Simulation summary

[r2SCAN + spin-orbit coupling + Boltzmann transport with a constant relaxation time] Al2PtLi [Fm-3m, No. 225], at the r2SCAN equilibrium geometry (remark: the same calculation in r2SCAN missed its lab check on Hall coefficients for a constant mean free path): weak-field ordinary Hall coefficient at 295 K = 1.87 ×10⁻¹⁰ m³/C
[PBEsol ΔSCF on HSE06 geometries] SiO2 on Si0.75Ge0.25(001) strained to Si, Si atom (bonded to 2 O at 1.63 to 1.83 Å and 2 Si at 2.36 to 2.37 Å; 2.4 Å from the defect's centre; 0.7 Å into the Si0.75Ge0.25 from the interface) at interstitial H (charge +1; 1.0 Å into the amorphous SiO2 from the interface) in a stack (remark: atoms' shifts narrowly missed their lab check; one small model of the interface; the alloy is an ordered stand-in; the frozen core made Si's shifts 12% too large in test molecules): Si 2p CLS vs. the same atom with the defect absent = 0.73 eV, initial-state component of the Si 2p CLS vs. the same atom in the defect-free cell = 0.94 eV, final-state contribution to the Si 2p core-level shift relative to the same atom without the defect = -0.21 eV
[r2SCAN-D4//ωB97X-D3(BJ)] the gas-phase dissociative electron attachment e⁻ + ScCl2(NEtMe) → ScCl2 + NEtMe⁻ (remark: not checked against measurements): 0 K thermochemical limit for the reaction = 3.28 eV
[r2SCAN on r2SCAN+rVV10 geometries] Si(100)-(2×1) with the dangling bond of every dimer atom saturated by one Cl, F atom (bonded to Si of the surface; one of 3 alike) of reacted ClF3 (split into Cl (on Si) and 3 × F (on Si)), adsorbate coverage of 0.85 per nm² (remark: other products may be lower): Q_Bader of F (ground state) = -0.85 e, atoms-in-molecules (AIM) charge on F with the core vacancy present and its charge counted = -0.04 e, increase in the adsorbate's Bader electron population with the core hole (an overestimate of the charge transfer) = 0.21, difference between the highest and lowest initial-state F 1s shifts of like atoms = 0.11 eV
[r2SCAN+rVV10] Sn_3 cluster on 1L-WSe2, adsorbed without reacting with the surface (remark: this method missed its lab check): energy of the heaped or upright form less the flat-lying form = 0.19 eV
[ωB97X-D3(BJ)] transition state of the gas-phase reaction Al(CH3CH(CH3)O)(CH3)2 + SiH(NH2)3 → AlH(CH3)2 + Si(NH2)3(OCH(CH3)2), singlet path; second reactant: a molecular model of a hydride on nitride; surface modeled: silicon nitride: bond-breaking Al···O distance = 1.85 Å, breaking-bond Al-O MBO = 0.60, bond-breaking Si···H distance = 1.87 Å, breaking-bond Si-H MBO = 0.36, incipient Al–H bond distance = 1.66 Å, Mayer's bond order for the nascent aluminum-hydrogen bond = 0.58
[DFT-r2SCAN] Ag [Fm-3m, No. 225], vacancy-trapped oxygen, oxygen with 4 Ag in its first coordination shell: ħω_min of the three O normal modes (frozen host) = 23 meV, second-lowest of the three local vibrational mode energies of O (host atoms fixed) = 28 meV, highest O vibrational frequency ħω in the rigid-lattice approximation = 28 meV
[a collision-limit estimate on ωB97M-V//PBE0-D3(BJ)] gas-phase reaction GeH2Br2 → GeHBr2 + H (remark: not checked against measurements): upper limit of log10 k∞ (k∞ in s⁻¹) at 200 °C = -18.9, upper limit of log10 k∞ (k∞ in s⁻¹) at 300 °C = -12.6, upper limit of log10 k∞ (k∞ in s⁻¹) at 400 °C = -8.2
[LAK on r2SCAN geometries] diamond-structure Si (Fd-3m) in which Ge replaces 0.781% of the atoms (N_Ge = 3.9×10²⁰ cm⁻³), periodic dopants in the neutral charge state, lattice vectors of the r2SCAN-relaxed undoped host, spin-orbit effects omitted (remark: not checked against measurements): electron–dopant scattering potential (rms matrix element × cell volume) for states 0.58 Å⁻¹ apart and 0.04 eV from the band edge = 12 eV Å³
[DFT-r2SCAN] Al-site S in the Σ5 (310)/[001] symmetric tilt GB of NiAl with the CsCl structure, 1.29 at/nm² of solute: minimum S-Ni internuclear distance = 2.24 Å, minimum S-Al internuclear distance = 2.45 Å, expansion normal to the boundary relative to the clean boundary = -0.03 Å
[dielectric-dependent range-separated hybrid r2SCAN] O on Se's site in free-standing monolayer 2H-MoSe2: most stable charge state for E_F at midgap = 0.00 e, only stable charge state q = 0.00 e
[transition-state theory on r2SCAN+rVV10] clean Mo(110) surface, reaction MoO2Cl2 → MoO2Cl* + Cl* at a full inhibitor layer of 2,2,6,6-tetramethyl-3,5-heptanedione (enol) (bound by Hthd → C11H19O2* + ½ H2; 1.3 per nm²), lateral cell area 1.54 nm², under 10 Pa of gas (remark: not checked against measurements; an upper limit; with estimated vibrations): base-10 logarithm of the per-site net rate in s⁻¹ at 250 °C, assuming no competing reactions = 4.2, base-10 logarithm of the per-site net rate in s⁻¹ at 400 °C, assuming no competing reactions = 4.2, base-10 logarithm of the per-site net rate in s⁻¹ at 550 °C, assuming no competing reactions = 4.1
[rev-vdW-DF2] bare Ru(0001), band of the umbrella of CH3 bonded to C (one mode per cell) at the reacting site after the step EtSH → SEt* + H* (EtSH dissociates at a bond to H), 1.0 nm² cell (remark: not checked against measurements; the product may have lower forms): integrated IR absorption intensity per cell, polarised along the surface normal = 0.1 km/mol
[PBE0-D3(BJ)//ωB97X-D3(BJ)] gaseous SnMeI2, name: diiodo(methyl)tin (remark: not checked against measurements; probably a little low, as the bonds to iodine come out too short): EA_v = 2.36 eV, vertical electron detachment energy of the anion = 3.37 eV
[r2SCAN+rVV10] LaCl3 (10-10), cell area 1.96 nm²: HOMO level of the slab relative to vacuum = -8.01 eV, conduction band minimum of the slab relative to vacuum = -3.68 eV
[r2SCAN + spin-orbit coupling] PdAl2 [Fm-3m], r2SCAN structure: ballistic conductance per unit area across the (001) plane = 0.952 ×10¹⁵ S/m², ballistic conductance per unit area across the (110) plane = 0.918 ×10¹⁵ S/m², ballistic conductance per unit area across the (111) plane = 0.969 ×10¹⁵ S/m²
[rev-vdW-DF2] Ir(CH3COCHCOCH3)3 adsorbed on the (211) face of iridium, acac: acetylacetonate (remark: this method missed its lab check): adsorption energy ΔE_ads (exothermic negative) = -3.22 eV, formation energy ΔE_f with respect to solid iridium and gaseous CH4, H2O and H2 = 14.06 eV
[PBEsol ΔSCF on r2SCAN+rVV10 geometries] bare monoclinic HfO2(-111), surface Hf atom (bonded to 6 O, and to F of the adsorbate; 1.1 Å below the adsorbate-free surface's top heavy atom) beside intact adsorbed CF4, coverage 0.76 per nm² (remark: its lab check passed, but had no case like this; less sure for a transition metal in a compound): ΔBE(Hf 4f7/2) vs. the substrate peak = 0.29 eV
[transition-state theory on r2SCAN+rVV10] isolated W adatom on W(110) with 0.25 ML of Al substituted into the surface layer (remark: not checked against measurements; the added element's arrangement is assumed): rate constant k_hop(25 °C) per path, easiest direction = 8.5e-19 s⁻¹, rate constant k_hop(100 °C) per path, easiest direction = 1.1e-12 s⁻¹, rate constant k_hop(250 °C) per path, easiest direction = 1e-05 s⁻¹, rate constant k_hop(400 °C) per path, easiest direction = 0.074 s⁻¹
[B2GP-PLYP-D3(BJ)//ωB97X-D3(BJ)] gaseous ZrCl2⁻, doublet, anion of: zirconium dichloride: change in electronic energy from doublet to quartet = 0.33 eV
[DD-RSH-CAM] MgO [Fm-3m, No. 225], B interstitial defect (remark: a lower state may be missing; the host's gap may be too wide; this method missed its lab check): (0/3+) defect level above the top of the valence band = 6.04 eV, (0/3+) defect level below the bottom of the conduction band = 2.48 eV, (1-/0) defect level above the top of the valence band = 6.60 eV, (1-/0) defect level below the bottom of the conduction band = 1.93 eV, (2-/1-) defect level above the top of the valence band = 8.07 eV, (2-/1-) defect level below the bottom of the conduction band = 0.46 eV
[r2SCAN+rVV10] H/Si(001)-(2×1) surface subjected to −3.0% in-plane biaxial strain, neutral Pb atom on Si's site, simulation cell of area 2.22 nm² (remark: this method missed its lab check): segregation energy from the ninth atomic layer to the sixth atomic layer (negative if favourable) = -0.02 eV
[a mean-field microkinetic model on rev-vdW-DF2 (worse than guessing on published processes)] CpRh(η4-C4H6)/HCOOH thermal ALD process for Rh on Rh(211), doses: 10 Pa for 2 s then 100 Pa for 10 s, with 5 s purges (remark: this model missed its lab check; every site acts as a step edge in the model; the precursor already loosens a ligand as it lands; the model has no sink for the precursor's carbon, so any that stays limits growth; no growth of Rh, with solid C favoured; that may be false, as this functional puts deposition too far uphill): net Rh growth per cycle at 100 °C = 0.00 atoms/nm², net Rh growth per cycle at 200 °C = 0.00 atoms/nm²
[r2SCAN+rVV10] a free-standing (001) film of 6 cation layers cut from non-polar orthorhombic (Pbcn) Hf0.5Zr0.5O2, indexed on a 5.0 × 5.7 × 5.2 Å cell, Hf and Zr in alternate planes, with 2 H2O taken up on each face per 28 Å² cell (remark: not checked against measurements): tensile surface stress along the 4.95 Å in-plane lattice vector (compression negative) = 0.02 N/m, diagonal component of the surface stress tensor perpendicular to the 4.95 Å lattice vector (tension taken as positive) = 0.20 N/m, surface shear stress magnitude along the 4.95 Å cell vector = 0.02 N/m
[r2SCAN+rVV10] Lu-doped wurtzite Al0.83Sc0.17N with Lu on 8.33% of cation sites, single-domain, fully relaxed Al36Sc8Lu4N48 supercell, one special quasi-random structure (remark: this method missed its lab check): piezoelectric strain constant d33 = 14.3 pm/V, piezoelectric strain constant d31 = -5.4 pm/V, piezoelectric strain constant d15 = -2.7 pm/V, d33,f piezo coefficient of a clamped thin film (c-axis direction) = 8.69 pm/V
[RPBE + defect scattering theory] RhSi [P213, No. 198] (remark: not checked against measurements; only the initial slope, as a whole at.% may add far less): ρ_0 per at.% excess Si (dilute limit, Rh vacancies) = 194 μΩ-cm
[ωB97X-D3(BJ)] transition state of the gas-phase protolysis Ti(N(CH3)2)4 + N2H4 → Ti(N(CH3)2)3(NH2NH) + HN(CH3)2, on the singlet potential energy surface: bond-breaking Ti···N distance = 2.18 Å, breaking-bond Ti-N MBO = 0.52, bond-breaking H···N distance = 1.19 Å, breaking-bond H-N MBO = 0.56, incipient Ti–N bond distance = 2.23 Å, Mayer's bond order for the nascent titanium-nitrogen bond = 0.73
[rev-vdW-DF2] single Mo atom adsorbed on monolayer 1T-HfS2 (remark: the same calculation in r2SCAN+rVV10 missed its lab check on barriers; assumes that the spin changes freely along the path): hopping diffusion barrier E_hop along the lowest-barrier direction = 1.471 eV
[rev-vdW-DF2] CuI [P63mc, No. 186]: energy of a F-43m polymorph relative to this structure = 0.003 eV per atom, energy of a P3m1 polymorph relative to this structure = 0.000 eV per atom
[PBEsol ΔSCF on r2SCAN+rVV10 geometries] (0001)-oriented crystalline SiO2 (α-quartz) with 9.7 geminal surface hydroxyls per nm², surface O atom (bonded to Si, and to Hf of the adsorbate; 0.3 Å below the adsorbate-free surface's top heavy atom) beside the adsorbed product of the step O-H* + HfCl4 → O-HfCl3* + HCl, adsorbate coverage of 0.70 per nm² (remark: its lab check passed, but had no case like this; the product may have lower forms): binding energy E_b of the oxygen 1s level with respect to the vacuum level of the surface without adsorbates (calibrated to one measured line) = 537.22 eV, ΔBE(O 1s) vs. the substrate peak = -0.76 eV
[DFT-PBEsol] rutile-type TiO2 with 2 substitutional Al on the Ti sublattice and 1 vacancy on the O sublattice per 16-formula-unit cell, pseudomorphic (101) film on SnO2, lowest-energy arrangement identified, space group P1, parent rutile axes, single-domain constant-strain response at 0 K (remark: the same calculation in r2SCAN+rVV10 missed its lab check; the rutile cell can't hold a distortion that may lower it; for one orientation of the dopants; the cell is polar, so this may be a frozen ferroelectric's response; undoped rutile TiO2 comes out much too soft): large-signal ε_r (E ⊥ film plane, ±1 MV/cm) = 82.5, P_ind normal to the film (E = 1 MV/cm, stiffer sense) = 7.05 μC/cm2, energy density ∫E dP on charging to 1 MV/cm in the stiffer of the two out-of-plane directions = 3.50 J/cm³
[LAK on r2SCAN geometries] amorphous In-Ga-Zn-O (In:Ga:Zn = 1:3:2), Ga atom (bonded to 4 O at 1.82 to 1.94 Å), defect-free, melt-quenched sample 1 (remark: such values missed their lab check; a learned potential made the glass): gallium-71 quadrupolar coupling C_Q = -20.0 MHz